Formula	Space group	Case	Theory	Remark	Result
Hg1 Se6 Zn5	Pm	-1% biaxial strain in the (001) plane	SevenNet-l3i5 (machine-learned potential)	-	volume 24.5 Å³/atom
Cl4 Cu1 K2	P4/mmm	-	r2SCAN+rVV10	not the ground state	net magnetic moment 0.14 μB/atom
sidorenkite (Na₃MnCPO₇)	-	-0.8% uniaxial strain along [010]	GGA-PBEsol	-	net magnetic moment 0.38 μB/atom
PdWS3Se	P3m1	at 4.5 GPa	rev-vdW-DF2	-	change in volume -7.545 %